| formula | space group | system | theory | result |
|---|---|---|---|---|
| ordered AgInSe$_{1.5}$S$_{0.5}$ | C2, monoclinic | platinum replacing indium (Pt$_{\mathrm{In}}$) | the study of a defect (r²SCAN+rVV10, against HSE06's band edges) | defect's formation energy in mid-gap, under the growth that favours it 2.17 eV |
| AgCuHgSnTe$_4$ | I$\bar{4}$, tetragonal | nitrogen in an interstitial position (N$_{\mathrm{i}}$) | the study of a defect (r²SCAN, against HSE06's band edges) | defect's formation energy in mid-gap, under the growth that favours it 3.83 eV; interstitial's formation energy in mid-gap, from its element 2.80 eV |
| Ca$_2$Bi$_2$O$_5$ | P$\bar{1}$, triclinic | sulfur in an interstitial position (S$_{\mathrm{i}}$) | the study of a defect (r²SCAN, against HSE06's band edges) | defect's formation energy in mid-gap, under the growth that favours it 2.54 eV; interstitial's formation energy in mid-gap, from its element 1.32 eV |
| ordered CdSnSb$_{0.5}$As$_{1.5}$ | C2, monoclinic | titanium replacing tin (Ti$_{\mathrm{Sn}}$) | the study of a defect (r²SCAN+rVV10, against HSE06's band edges) | defect's formation energy in mid-gap, under the growth that favours it 1.40 eV; defect's formation energy in mid-gap on its cheapest site, under the growth that favours it 1.40 eV |
| BiSb$_3$Te$_6$ | R$\bar{3}$m, rhombohedral | silver in an interstitial position (Ag$_{\mathrm{i}}$) | the study of a defect (r²SCAN+rVV10, against HSE06's band edges) | defect's formation energy in mid-gap, under the growth that favours it 0.54 eV; interstitial's formation energy in mid-gap, from its element 0.54 eV |
| beta-trisilicon tetranitride | - | phosphorus replacing silicon (P$_{\mathrm{Si}}$) | the study of a defect (r²SCAN, against HSE06's band edges) | defect's formation energy in mid-gap, under the growth that favours it 1.33 eV |
| Sr$_3$PdAs$_2$ | Pnma, orthorhombic | carbon in an interstitial position (C$_{\mathrm{i}}$) | the study of a defect (r²SCAN+rVV10, against HSE06's band edges) | defect's formation energy in mid-gap, under the growth that favours it 2.88 eV; interstitial's formation energy in mid-gap, from its element 2.88 eV |
| β-GaS | P63/mmc | interstitial P | the study of a defect (r²SCAN+rVV10, against HSE06's band edges) | defect's formation energy in mid-gap, under the growth that favours it 2.73 eV; interstitial's formation energy in mid-gap, from its element 2.26 eV |